DFT results

At the RPBE//rev-vdW-DF2 level, MoCl4 adsorbed on Si-terminated tetragonal MoSi2(112) precovered with 5.6 I per nm² (1.24 nm² cell) (remark: the same calculation in rev-vdW-DF2 missed its lab check on clean surfaces; the surface itself rearranges; the layer rearranges into a higher form than its reference, and a lower one may exist; the search may have missed a lower arrangement of the layer) shows an adsorption energy, with more negative values meaning stronger binding of 2.20 eV.
According to HSE06-D3//r²SCAN+rVV10, SiMe3(NMe2) adsorbed on Ge(111), with one Cl on each top Ge atom (non-dissociative adsorption, θ = 0.80 nm⁻²) (remark: not checked against measurements) has an Ead (negative values indicate attraction to the surface) of -0.50 eV.
At the RPBE//rev-vdW-DF2 level, atomic Br adsorbed on Sc/Si-terminated ScSi(010) (axes c < a < b) (remark: the same calculation in rev-vdW-DF2 missed its lab check) shows an adsorption energy, with more negative values meaning stronger binding of -3.98 eV and a formation energy with HBr(g) and H2(g) as reference states of -2.38 eV.
At the rev-vdW-DF2 level, CH3CH(CH3)NCHCHNC(CH2)CH3 adsorbed on Ni/Si-terminated NiSi(010) (axes b < a < c) (remark: this method missed its lab check) shows an adsorption energy, with more negative values meaning stronger binding of -4.18 eV and a ΔE_form with CH4, NH3 and H2 gases as the energy reference of 5.44 eV.
According to rev-vdW-DF2, Al-terminated NiAl(100) with an adsorbed F atom (remark: this method missed its lab check) has an adsorption energy, with more negative values meaning stronger binding of -6.03 eV and a formation energy with HF(g) and H2(g) as reference states of -2.14 eV.
At the rev-vdW-DF2 level, Ir(EtCp)(chd) adsorbed on Ir(211) precovered with 7.7 NH per nm² (1.82 nm² cell, chd: 1,3-cyclohexadiene) (remark: this method missed its lab check on clean surfaces; an adsorbate's ring lies on the surface, and has nearly left its metal) shows an adsorption energy, with more negative values meaning stronger binding of -1.94 eV.
According to rev-vdW-DF2, Si2H6 adsorbed on Si-terminated Mo3Si(110) precovered with 3.7 PF3 per nm² (1.35 nm² cell) (remark: this method missed its lab check on clean surfaces; the layer rearranges into a higher form than its reference, and a lower one may exist) has an adsorption energy, with more negative values meaning stronger binding of -0.93 eV.
At the rev-vdW-DF2//r²SCAN+rVV10 level, N2 adsorbed on fluorinated bixbyite Y2O3(111), with 3.1 bridging F per nm² (coverage 0.52 per nm², intact) (remark: not checked against measurements) shows an Ead (negative values indicate attraction to the surface) of -0.27 eV.
At the RPBE//rev-vdW-DF2 level, the AlH3(N(CH3)3) adsorption complex on Al/Ir-terminated IrAl(110) with 2.9 PF3/nm² pre-adsorbed (in-plane cell area 1.02 nm²) (remark: the same calculation in rev-vdW-DF2 missed its lab check on clean surfaces; a bond is so stretched that an adsorbate may be little more than its pieces; it may split as it lands) shows an adsorption energy, with more negative values meaning stronger binding of -2.00 eV and an E_ads − E_ads(clean surface), positive if weaker of 0.76 eV.
According to r²SCAN+rVV10//rev-vdW-DF2, adsorbed SiHCl3 on Si-terminated NbSi2(10-12) carrying 5.2 pre-adsorbed I per nm² (in-plane cell area 1.53 nm²) (remark: the same calculation in rev-vdW-DF2 missed its lab check on clean surfaces; the surface itself rearranges) has an adsorption energy, with more negative values meaning stronger binding of -0.54 eV.
At the rev-vdW-DF2 level, Hf(NMe2)4/Ag(111) (non-dissociative adsorption, θ = 0.87 nm⁻²) (remark: the same calculation in r2SCAN+rVV10 missed its lab check) shows an Ead (negative values indicate attraction to the surface) of -1.13 eV.
At the rev-vdW-DF2 level, RuCl3 adsorbed on Ru/Si-terminated CsCl-type RuSi(110) precovered with 14.4 Si per nm² (in-plane cell area 0.97 nm²) (remark: this method missed its lab check on clean surfaces; the surface itself rearranges; the layer rearranges into a higher form than its reference, and a lower one may exist; an adsorbed state may be short-lived) shows an adsorption energy, with more negative values meaning stronger binding of -5.36 eV and an E_ads − E_ads(clean surface), positive if weaker of -0.99 eV.
According to HSE06-D3//r²SCAN+rVV10, WF6 adsorbed on hydroxylated monoclinic ZrO2(001), with 7.5 bridging OH per nm² (coverage 0.93 per nm², intact) (remark: not checked against measurements; at best metastable, as a reacted form is lower in r2SCAN+rVV10) has an Ead (negative values indicate attraction to the surface) of -1.55 eV.
According to optB88-vdW//rev-vdW-DF2, AlH2(hfac) adsorbed on Al/Cu-terminated θ-CuAl2(101) (hfac: hexafluoroacetylacetonate) (remark: the same calculation in rev-vdW-DF2 missed its lab check) has an adsorption energy, with more negative values meaning stronger binding of -2.17 eV and a formation energy E_f with respect to solid aluminum and gaseous H2O, CH4, HF and H2 of 6.14 eV.
At the rev-vdW-DF2 level, Si-precovered Rh(211) (3.7 Si per nm²) with adsorbed RhCl(CO)2 (in-plane cell area 1.07 nm²) (remark: this method missed its lab check on clean surfaces; a bond is so stretched that an adsorbate may be little more than its pieces; a ligand is bound by another atom than usual; an adsorbed state may be short-lived; it may split as it lands) shows an adsorption energy, with more negative values meaning stronger binding of -4.48 eV.
At the r²SCAN+rVV10 level, hexafluorobutadiene adsorbed on bare θ-TaN(0001), ending in Ta (non-dissociative adsorption, θ = 1.12 nm⁻²) (remark: this method missed its lab check; the surface is metastable, as it has a lower form; at best metastable, as a reacted form is lower in r2SCAN+rVV10) shows an Ead (negative values indicate attraction to the surface) of -0.31 eV.
At the RPBE//rev-vdW-DF2 level, Cl-precovered Ru(0001) (6.9 Cl per nm²) with adsorbed HI (in-plane cell area 1.02 nm²) (remark: the same calculation in rev-vdW-DF2 missed its lab check on clean surfaces) shows an adsorption energy, with more negative values meaning stronger binding of 0.61 eV.
According to optB88-vdW//rev-vdW-DF2, Al(CH3)3 adsorbed on Al-terminated RuAl(100) precovered with 2.5 (EtCp) per nm² (1.61 nm² cell) (remark: the same calculation in rev-vdW-DF2 missed its lab check on clean surfaces) has an adsorption energy, with more negative values meaning stronger binding of -0.87 eV.
According to r²SCAN+rVV10, Hf(NMe2)4/TiC(100), bare surface (non-dissociative adsorption, θ = 0.82 nm⁻²) (remark: this method missed its lab check) has an Ead (negative values indicate attraction to the surface) of -2.66 eV.
According to HSE06-D3//r²SCAN+rVV10, hexafluorobutadiene adsorbed on amorphous HfO2 with 6.7 F per nm² (coverage 0.84 per nm², intact) (remark: not checked against measurements; one small patch, and a learned potential made the glass; the surface is metastable, as it has a lower form) has an Ead (negative values indicate attraction to the surface) of -0.74 eV.
At the RPBE-D3//r²SCAN+rVV10 level, GaMe3 adsorbed on fluorinated rutile GeO2(110), with 5.6 terminal F and 5.6 bridging F per nm² (non-dissociative adsorption, θ = 0.93 nm⁻²) (remark: not checked against measurements; the gap nearly closes, so it's sensitive to the cell and method; depends on the slab's thickness) shows an Ead (negative values indicate attraction to the surface) of -0.57 eV.
According to rev-vdW-DF2, NO adsorbed on the (131) surface of C54-phase TiSi2 with mixed Si/Ti termination (lattice parameters a < b < c) (remark: this method missed its lab check) has an adsorption energy, with more negative values meaning stronger binding of -3.75 eV and a ΔE_form with NH3, H2O and H2 gases as the energy reference of 0.47 eV.
According to r²SCAN+rVV10//rev-vdW-DF2, SiH3N(CH3)2 at the Si-terminated (111) surface of CoSi2 precovered by 1.3 iPr-amd per nm² (1.49 nm² cell, iPr-amd: N,N'-diisopropylacetamidinate) (remark: the same calculation in rev-vdW-DF2 missed its lab check on clean surfaces; it may split as it lands) has an adsorption energy, with more negative values meaning stronger binding of -0.45 eV.
According to r²SCAN+rVV10, O3 adsorbate on chlorinated α-Al2O3(0001) with σ(terminal Cl) = 5.1 nm⁻² and σ(bridging OH) = 5.1 nm⁻² (non-dissociative adsorption, θ = 0.73 nm⁻²) (remark: not checked against measurements) has an Ead (negative values indicate attraction to the surface) of -0.44 eV.
According to r²SCAN+rVV10, BCl3 on α-quartz SiO2(0001) with 9.7 F per nm² (non-dissociative adsorption, θ = 0.70 nm⁻²) (remark: not checked against measurements) has an Ead (negative values indicate attraction to the surface) of -0.29 eV.
According to rev-vdW-DF2, Mo(CH2CHCH2)Cp(CO)2 adsorbed on Mo(321) precovered with 10.8 O per nm² (in-plane cell area 1.67 nm²) (remark: this method missed its lab check on clean surfaces; an adsorbed state may be short-lived; it may split as it lands) has an adsorption energy, with more negative values meaning stronger binding of -0.84 eV.
According to ωB97M-V//r²SCAN+rVV10, SiMe2Cl2 adsorbed on Si(111), with one H on each top Si atom (non-dissociative adsorption, θ = 0.87 nm⁻²) (remark: not checked against measurements) has an Ead (negative values indicate attraction to the surface) of -0.35 eV.
According to HSE06-D3//r²SCAN+rVV10, RuCp2 adsorbed on bare β-Si3N4(10-10) (non-dissociative adsorption, θ = 0.76 nm⁻²) (remark: not checked against measurements) has an Ead (negative values indicate attraction to the surface) of -2.02 eV.
At the RPBE-D3//r²SCAN+rVV10 level, EtSH adsorbed on fluorinated wurtzite ZnO(0001), with 5.6 bridging F per nm² (non-dissociative adsorption, θ = 0.92 nm⁻²) (remark: not checked against measurements; the slab has an unscreened polarization field; a bond of the surface opens) shows an Ead (negative values indicate attraction to the surface) of -1.21 eV.
At the r²SCAN+rVV10 level, Ru(EtCp)2 adsorbed on bare MgO(100) (coverage 0.71 per nm², intact) (remark: not checked against measurements) shows an Ead (negative values indicate attraction to the surface) of -0.84 eV.
At the r²SCAN+rVV10 level, ZnEt2 adsorbed on clean NiO(100) (non-dissociative adsorption, θ = 0.73 nm⁻²) (remark: not checked against measurements; no Hubbard U) shows an Ead (negative values indicate attraction to the surface) of -1.37 eV.
At the RPBE//rev-vdW-DF2 level, SiCl4 adsorbed on Co/Si-terminated CoSi(100) precovered with 3.4 PF3 per nm² (1.17 nm² cell) (remark: the same calculation in rev-vdW-DF2 missed its lab check on clean surfaces) shows an adsorption energy, with more negative values meaning stronger binding of 0.61 eV and an E_ads − E_ads(clean surface), positive if weaker of 0.35 eV.